When substitutional Cu on the Au site at the 1/2⟨110⟩ 60° dislocation in Au (Fm-3m, cubic) (b = 1/2⟨110⟩, ξ ∥ ⟨110⟩, (111) glide plane, defect repeated periodically every 8.7 Å along the line) is calculated with DFT-PBEsol, the Cu nearest-neighbour distance at the dislocation core is 2.68 Å, the Löwdin Q(Cu), core site is 0.35 e, the distance r from the core center, most stable site is 3.5 Å and the excess Voronoi volume of its most stable site in the clean dislocation core is -1.3 %.